Simulation summary

- AuRhCuZn (F$\bar{4}$3m): WC ΔH$_{f}$ -0.18 eV atom⁻¹
- Hf2N2S (Immm): r²SCAN ΔH$_{f}$ -2.04 eV atom⁻¹
- Co9Ni2Ir (P-62m): MACE-MPA-0 (machine-learned potential) ΔH$_{f}$ 0.00 eV atom⁻¹
- In$_{2}$Ga$_{3}$AlAs$_{6}$ (P$\bar{4}$m2): LAK (remark: doubtful: it includes the strain energy of another functional's geometry) ΔH$_{f}$ -0.46 eV atom⁻¹
- Pd$_{2}$PtIn$_{3}$ (P$\bar{3}$m1): rev-vdW-DF2 ΔH$_{f}$ -0.41 eV atom⁻¹
- Nb$_{2}$Pt$_{3}$ (I4/mmm): r²SCAN ΔH$_{f}$ -0.61 eV atom⁻¹
- BaAg2As4 (Fddd): MS1 (remark: doubtful: it includes the strain energy of another functional's geometry) ΔH$_{f}$ -0.30 eV atom⁻¹
- Ge$_{3}$Sc$_{2}$SeTe$_{5}$ (R3m): rVV10 ΔH$_{f}$ -0.59 eV atom⁻¹
- HfVPt2 (Imma): OFR2 ΔH$_{f}$ -0.62 eV atom⁻¹
- TiTaCN (P31m): LDA (remark: doubtful: it includes the strain energy of another functional's geometry) ΔH$_{f}$ -0.88 eV atom⁻¹
- LiCuHgSnS4 (I-4): r²SCAN ΔH$_{f}$ -0.64 eV atom⁻¹
- PSeCl (P3m1): r2SCAN+D3(BJ) ΔH$_{f}$ -0.24 eV atom⁻¹
- YLuCuO$_{2}$ (I4mm): optPBE-vdW ΔH$_{f}$ -2.50 eV atom⁻¹
- TaSi (Pnma): RPA@r2SCAN ΔH$_{f}$ -0.37 eV atom⁻¹
- CaMgIn (I4/mmm): rMS-RPBEl ΔH$_{f}$ -0.31 eV atom⁻¹
- SrLaZn$_{2}$Si$_{2}$ (P$\bar{3}$m1): PBEsol ΔH$_{f}$ -0.56 eV atom⁻¹
- Na$_{2}$BaSiSe$_{4}$ (I$\bar{4}$2m): vdW-DF-C09 ΔH$_{f}$ -1.26 eV atom⁻¹
- InGa$_{2}$BN$_{4}$ (R3m): PBEsol ΔH$_{f}$ -0.24 eV atom⁻¹
- Mg$_{2}$ZnAl (P6$_{3}$/mmc): r2SCAN+SOC (remark: doubtful: it includes the strain energy of another functional's geometry) ΔH$_{f}$ 0.04 eV atom⁻¹
- In$_{3}$Ga$_{3}$NPSb$_{4}$ (Pmm2): r²SCAN ΔH$_{f}$ -0.10 eV atom⁻¹
- Sr3CaS4 (Pm-3m): r²SCAN ΔH$_{f}$ -2.46 eV atom⁻¹
- wulfenite (PbMoO$_{4}$) (I4$_{1}$/a): LDA ΔH$_{f}$ -1.96 eV atom⁻¹ [measured: formation enthalpy -1051.9 kJ/mol, or -1.817 eV/atom (wulfenite, 298.15 K)]
- YAuO$_{2}$ (P6$_{3}$/mmc): MACE-MPA-0 (machine-learned potential) ΔH$_{f}$ -2.36 eV atom⁻¹
- AgNCO (P2$_{1}$/m): r2SCAN+D3(BJ) ΔH$_{f}$ -0.31 eV atom⁻¹ [measured: formation enthalpy -21.1 kcal/mol (cyanate, 298 K)]